Simulation summary

formula; space group; theory; electron effective mass m* [m_0]
CdTcO4I; C2/m; r2SCAN meta-GGA; 5.20